First-principles data

Formula & Case & Theory & Remark & Mean Cl-Si ICOHP (added Cl bonded to 1 Si) [eV] & Mean Cl-Si bond order ICOBI (added Cl bonded to 1 Si) \\
\hline
rearranged, otherwise bare β-Si3N4(0001) slab with Cl adatoms at an areal density of 9.3 nm⁻² & A = 1.50 nm² per surface cell & r²SCAN+rVV10 & a rebuilt layer, which a real surface needn't reach; from a provisional projection & -7.87 & 0.89 \\